Q: What does DFT-r2SCAN give for rubidium aluminium sulfate [P3̄m1]?
A: The V/N is 14.4 Å^3/atom.

Task: estimate the r2SCAN+U result for Tl2NiMnCl6 [P4/mmm].
Answer: D_calc 5.09 g/cm³ and ΔE vs. competing phases 26 meV/atom

Q: What does r2SCAN+U+rVV10 give for Li₂MnCl₄ [I4/mmm]?
A: The V/N is 19.2 Å^3/atom.

Task: estimate the DFT-PBE result for SrZnSi [P6₃/mmc].
Answer: D_calc 4.15 g/cm³, ΔE vs. competing phases -65 meV/atom, cohesion energy 2.87 eV atom⁻¹ and total DOS at the Fermi energy 0.22 per eV per atom
Experimentally, it has a density of 4.13 g/cm³ (Ni2In type, direct density measurement).

Task: estimate the r2SCAN+U+rVV10 result for vanadium(IV) fluoride [I4₁md].
Answer: D_calc 3.52 g/cm³ and ΔE vs. competing phases 16 meV/atom
Measurements on VF4 (hexagonal) find a density of 3150 kg/m³, or 3.15 g/cm³.

Task: estimate the r2SCAN+rVV10 result for cesium thallium trichloride [Fm3̄m].
Answer: V/N 33.8 Å^3/atom

Q: What does DFT-PBE give for Lu2Pd4ZnSn [I41/amd]?
A: The V/N is 18.3 Å^3/atom.

Task: estimate the r2SCAN+U result for monoclinic double perovskite La₂MnFeO₆.
Answer: D_calc 6.59 g/cm³ and ΔE vs. competing phases 21 meV/atom

Q: What does DFT-r2SCAN give for Be4SiN4 [Pmm2]?
A: The formation enthalpy is -1.24 eV atom⁻¹.

Task: estimate the r2SCAN+rVV10 result for TlBi₂O₄Br [P4/nbm].
Answer: calculated bandgap energy 1.71 eV

Q: What does DFT-r2SCAN give for elpasolite K₂NaCrF₆?
A: The formation enthalpy is -3.17 eV atom⁻¹.

Task: estimate the DFT-HSE06 result for RbSb2O3I [R3m].
Answer: calculated minimum direct band gap 4.26 eV